First-principles data

r2SCAN+SOC gives the orthorhombic Pt2W(001) surface in Cmcm, orthorhombic (t_film = 6.8 Å) a DOS within ~0.2 eV of E_F of 0.501 states/eV per atom.

MS-B86bl predicts that the tetragonal FeNiPt2(100) surface in I-4m2, tetragonal (t_film = 9.3 Å) has a DOS within ~0.2 eV of E_F of 0.855 states/eV per atom, a spin polarisation in the vicinity of the Fermi level of -41.85 % and a largest on-site spin moment of 3.292 Bohr magnetons.

HSE gives the monoclinic CuO3V(010) surface in Cm, monoclinic (t_film = 6.3 Å) an IP of 5.4 eV.

HSE06+D3(BJ) gives rhombohedral Hf2S3Se3Ta in R3, rhombohedral (remark: doubtful: it includes the strain energy of another functional's geometry) a heat of formation of -1.4 eV/atom.

r²SCAN predicts that a (101) film of Ti2WSi2 (about 11 Å thick (on the ordered crystal's own axes), with Hf for the outermost Ti) has a DOS within ~0.2 eV of E_F of 0.449 states/eV per atom.

GGA-PBEsol gives the point defect Ge_As in orthorhombic AsGaInSb in I212121, orthorhombic (12.5% Ge substitution) a lattice constant a of 6.085 angstrom, a b-axis lattice constant of 6.087 angstrom, a lattice parameter c of 12.21 angstrom, an average distance from the dopant site to its 4 nearest neighbors of 2.536 angstrom and a relative change in volume per atom of 0.009 %.

r²SCAN predicts that the trigonal AgAl3Ti2(11-20) surface in P3m1, trigonal (t_film = 5.8 Å) has a DOS within ~0.2 eV of E_F of 0.749 states/eV per atom.

GGA-PBEsol predicts that the point defect Sc_Y in tetragonal Sn9SrY2 in P4/mmm, tetragonal (1-in-4 replacement) has a ΔE_sub of 0.7 eV.